Calculated properties

formula	symmetry	system	theory	remark	result
β-molybdenum diboride	-	Ru_Mo, 1 of 8 replaced	r2SCAN	-	substitution energy 1.1 eV
orthorhombic ordered GaP0.125As0.875	No. 42	-	r2SCAN	-	a-axis lattice constant 7.976 angstrom; b lattice parameter 15.94 angstrom; cell length c 11.27 angstrom
trigonal Ta3Cr8Ga	No. 156	V_Ta[0] (next to 12 Cr, 3 Ga and 1 Ta), periodic cell with 36 atoms	PBEsol	-	D(E) averaged from about 0.4 eV below to about 0.4 eV above E_F 0.950 states/eV per atom
triclinic Sr2ZrTaO6	No. 2	vanadium replacing tantalum, 1 of 4 replaced	r2SCAN	-	substitution energy -1.4 eV
triclinic Pt4Cu5Ge(100) surface	No. 2	film 8.5 angstroms in thickness	r2SCAN	-	surface energy σ 1.7 J/m2
TiNbVIr	F-43m	-	PBEsol	without LO-TO splitting	highest optical phonon frequency at Γ 278 1/cm
monoclinic CdHg2Zn2Te5	No. 8	V_Hg[0] (site 1 of 2), 30-atom cell, μ_i = μ_i(pure element)	HSE06	doubtful: it includes the strain energy of another functional's geometry	formation enthalpy 2.1 eV
NiB	C2/c	Cl substituting for B, 1 in 16	r2SCAN	-	a-axis lattice constant 4.240 angstrom; b lattice parameter 4.228 angstrom; cell length c 7.729 angstrom; average bond length at the dopant site (2 nearest neighbors) 2.165 angstrom; volume change per atom 5.655 %
orthorhombic ordered Ru2Si0.5Ge0.5	No. 31	-	PBEsol	-	D(E) averaged from about 0.4 eV below to about 0.4 eV above E_F 0.827 states/eV per atom; alloy formation enthalpy from the Pnma parent compounds Ru2Si and Ru2Ge 6.837 meV atom⁻¹
B2 IrAl	No. 221	Zr_Ir, 1 of 16 replaced	rev-vdW-DF2	-	D(E) averaged from about 0.4 eV below to about 0.4 eV above E_F 0.455 states/eV per atom
rhombohedral CaSn2Bi2(10-11) surface	No. 166	film 11.6 angstroms in thickness	SOGGA	doubtful: it includes the strain energy of another functional's geometry	surface energy σ 0.8 J/m2
ThSi2-type yttrium disilicide	No. 141	-	OFR2	-	D(E) averaged from about 0.4 eV below to about 0.4 eV above E_F 0.449 states/eV per atom